Calculated properties

- cubic indium(III) oxide, F on the O site next to Zn on the In site, charge +1, spin 1/2, on the In site with 6 O at a mean 2.19 Å, about C1 symmetry, nucleus: In with 6 O at 2.12 to 2.26 Å, 3.86 Å from the atom with the most spin: PBEsol on HSE06 geometries ¹¹⁵In nuclear quadrupole coupling constant 142 MHz, local spin population from Voronoi analysis -0.002 electrons